At the rev-vdW-DF2 level, a S monomer on bare RuAl(110) shows a nearest Ru neighbor distance at the minimum-energy binding site of 2.29 Å, an adatom z coordinate at its ground-state site, with the clean surface's topmost atom at z = 0 of 1.67 Å, a Bader charge at the preferred adsorption site of -0.75 e and a magnitude of the adatom's Hirshfeld magnetic moment (spin only) at the lowest-energy site of 0.00 Bohr magnetons.
According to r2SCAN+rVV10, the W monomer on Ru(0001) with a quarter of the first-layer atoms replaced by Ir (remark: the added element's arrangement is assumed) has a nearest-neighbour distance to Ru at the saddle point for the most facile hop of 2.23 Å, a transition-state height above the clean surface's topmost atom, for the lowest-barrier hop of 1.72 Å, a Bader charge in the transition state (TS) of the easiest hop of 0.56 e and a magnitude of the adatom's Hirshfeld magnetic moment (spin only) at the easiest hop's transition state of 0.00 Bohr magnetons.